Calculated properties

TaSn3S4Se4 (Pm), Cl substituting for Se (site 1 of 3), 1 in 8 by HSE06+D3(BJ) => density of states within about 0.4 eV of the Fermi level 0.212 states/eV per atom